Calculated properties

anatase (titanium(IV) oxide), Cu substitutional on Ti (Cu_Ti), charge +2, spin 5/2, about Cs symmetry, nucleus: Ti with 6 O at 1.83 to 2.32 Å, 3.33 Å from the atom with the most spin
functional: PBEsol on HSE06 geometries
remark: hardly checked against measurements for such a metal; a lower, rearranged state exists
isotropic HFCC of titanium-47: 1.14 MHz
⁴⁷Ti anisotropic hyperfine coupling b (A∥ = a + 2b): 0.05 MHz